## RuSrO3 (C2/m, no. 12)
DFT (r2SCAN) results
Ru 4d orbital occupancy per atom: 6.0
mean energy of the filled ruthenium 4d states measured from the valence band edge: -3.53 eV
O 2p orbital occupancy per atom: 5.0
mean energy of the filled oxygen 2p states measured from the valence band edge: -3.64 eV

## EuPaIr2 (Pmmn)
DFT (r2SCAN) results
unscreened plasma frequency: 2.87 eV
Fermi velocity v_F (rms): 2.94 ×10⁵ m/s
product of electrical resistivity ρ and carrier mean free path λ: 19.7 ×10⁻¹⁶ Ω m²
lowest plasma frequency ω_p: 1.65 eV
highest plasma frequency ω_p in any direction: 4.03 eV
ρ_0λ along the best axis: 11.3 ×10⁻¹⁶ Ω m²

## Rh4HfY3 (P4/mmm, no. 123)
DFT (r2SCAN) results
principal component of the electric field gradient at the hafnium site: 4.30 ×10²¹ V/m²
η of the EFG at Hf: 0.00
absolute value of the nuclear quadrupole coupling constant of hafnium: 351 MHz
highest pure quadrupole resonance frequency of hafnium: 75.1 MHz

## ScY3Sb4 (Cmmm, no. 65)
hybrid DFT (HSE06) results
calculated VBM–CBM gap: 0.00 eV

## Ho3PON4 (I4/mcm, no. 140)
DFT (r2SCAN) results
N 2p orbital occupancy per atom: 4.2
mean energy of the filled nitrogen 2p states measured from the valence band edge: -3.29 eV

## Ag2RbAsO4 (I-42m, no. 121)
DFT (r2SCAN) results
valence-band separation E_v1 − E_v2: 0.76 eV

## Rb3IrF8 (P63mc)
DFT (r2SCAN) results
energy above the ground-state hull: 0.0 meV per atom
cohesive energy per atom: 3.76 eV/atom
ρ: 4.83 g cm⁻³
formation energy with SOC: -2.414 eV/atom

## Al4Nb2Zr (I4/mmm, no. 139)
DFT (r2SCAN) results
principal component of the electric field gradient at the zirconium site: 3.55 ×10²¹ V/m²
η of the EFG at Zr: 0.00
absolute value of the nuclear quadrupole coupling constant of zirconium: 15.1 MHz
highest pure quadrupole resonance frequency of zirconium: 4.53 MHz
principal component of the electric field gradient at the niobium site: -8.45 ×10²¹ V/m²
η of the EFG at Nb: 0.00

## CoMnAs2 (Pnnm, no. 58)
DFT (r2SCAN) results
absolute value of the nuclear quadrupole coupling constant of cobalt: 23.5 MHz
highest pure quadrupole resonance frequency of cobalt: 4.94 MHz
principal component of the electric field gradient at the arsenic site: 5.91 ×10²¹ V/m²
η of the EFG at As: 0.01
absolute value of the nuclear quadrupole coupling constant of arsenic: 44.4 MHz
highest pure quadrupole resonance frequency of arsenic: 22.2 MHz

## IrLiNa2H6 (P-3m1, no. 164)
DFT (r2SCAN) results
NN Ir–H separation: 1.67 angstrom
NN Li–H separation: 2.02 angstrom
NN Na–H separation: 2.38 angstrom

## Ag(NO3)2 (P21/c)
r2SCAN+rVV10 results
energy above the ground-state hull: 0.0 meV per atom
cohesive energy per atom: 3.62 eV/atom
ρ: 3.54 g cm⁻³

## C16H18N2 (P-1)
r2SCAN+rVV10 results
conduction-band effective mass at 10° from [11−1]: 1.3 m_e
conduction-band effective mass at 4° from [1−11]: 7.7 m_e
conduction-band effective mass at 17° from [1−1−1]: 35 m_e

## PdSrSbO6 (P312, no. 149)
DFT (r2SCAN) results
abs. cross section per particle volume (small sphere in water, 400–700 nm): 3.2 μm²/μm³
abs. cross section per particle volume (small sphere in water, 700–1350 nm): 5.7 μm²/μm³

## RuMo2Ti2 (I4/mmm, no. 139)
DFT (r2SCAN) results
elastic stiffness constant C11: 425 GPa
elastic stiffness constant C12: 104 GPa
elastic stiffness constant C13: 124 GPa
elastic stiffness constant C33: 388 GPa
elastic stiffness constant C44: 88.0 GPa
elastic stiffness constant C66: 88.2 GPa

## SbI2Br3Cl6 (C2/m, no. 12)
r2SCAN+rVV10 results
Sb 5s orbital occupancy per atom: 1.3
mean energy of the filled antimony 5s states measured from the valence band edge: -10.40 eV
Sb 5p orbital occupancy per atom: 2.2
I 5p orbital occupancy per atom: 4.4
mean energy of the filled iodine 5p states measured from the valence band edge: -2.70 eV
Br 4p orbital occupancy per atom: 5.1

## PbN2Cl2 (C2/m, no. 12)
r2SCAN+rVV10 results
m*_h,a: 1.7 m_e
m_h* along b: 1.8 m_e

## SnRhY2Si (C2/m, no. 12)
DFT (r2SCAN) results
ε_2^inter(0.5 eV): 44
ε_2^inter(0.75 eV): 29
ε_2^inter(1 eV): 22
ε_2^inter(1.25 eV): 17
ε_2^inter(1.5 eV): 17
ε_2^inter(2 eV): 15

## C18H14N2S4 (P21/c)
r2SCAN+rVV10 results
S 3p orbital occupancy per atom: 3.8
mean energy of the filled sulfur 3p states measured from the valence band edge: -4.49 eV

## Ru4Sc5Ge (P4/mmm, no. 123)
DFT (r2SCAN) results
reflection dip wavelength λ_dip: 460 nm
R at the reflectance dip: 41 %

## FrBaSbS4 (P21/m)
r2SCAN+rVV10 results
average Bader charge of Fr: 0.85 e
average Bader charge of Ba: 1.52 e
average Bader charge of Sb: 1.61 e
average Bader charge of S: -1.00 e

## Mg4P6ON12 (I-43m, no. 217)
DFT (r2SCAN) results
K/G: 1.77
compressional wave velocity: 9.62 km/s
v_t: 5.46 km/s
Debye-averaged speed of sound: 6.07 km/s
Debye temperature (Θ_D): 801 K
κ_min: 2.2 W/m·K

## La2Si3 (Cmcm, no. 63)
DFT (r2SCAN) results
elastic stiffness constant C11: 114 GPa
elastic stiffness constant C12: 43.2 GPa
elastic stiffness constant C13: 63.1 GPa
elastic stiffness constant C22: 164 GPa
elastic stiffness constant C23: 46.9 GPa
elastic stiffness constant C33: 133 GPa

## HfFe4Si2 (Pnnm)
DFT (r2SCAN) results
N(E_F): 0.42 per eV per atom

## VTaSe3 (C2/m, no. 12)
DFT (r2SCAN) results
mean-field critical temperature: 796 K
asymptotic Curie temperature: -531 K